Calculated properties

| Crystal | Case | Method | Remark | Gain of s electrons in the atom's sphere (relative to the same atom without the defect) |
|---|---|---|---|---|
| a-InGaZnO4 model prepared by cooling at 270 K/ps | In atom (with a share of the trapped electrons; neighbours O at 2.12, 2.19, 2.27, 2.34 and 2.37 Å; nearest metal Ga at 2.76 Å; 2.04 Å from the defect) at an O vacancy (charge 0; the missing O was bonded to 2 In and 1 Ga; nearest metals Ga at 1.1 Å, In at 2.0 Å, In at 3.0 Å, Zn at 3.2 Å and In at 3.6 Å) | r2SCAN meta-GGA | a learned potential made the glass; includes a lasting rearrangement of the glass | 0.08 |